| compound | symmetry | theory | remark | energy of mixing from ScHfZr6 and ScHfTi6 in the Amm2 structure [meV/atom] |
|---|---|---|---|---|
| HfScTi4Zr2 | No. 38 | TM | doubtful: it includes the strain energy of another functional's geometry | 13.87 |